413 MAX phase AlTi4N3(0001)/cubic indium arsenide (111)A junction by r2SCAN+rVV10 => shortest distance across 2.60 Å, interface dipole 0.726 eV